GdAg2 (I4/mmm), (110) surface, 13.0 Å film by DFT (PBEsol) => calculated band gap 0.0 eV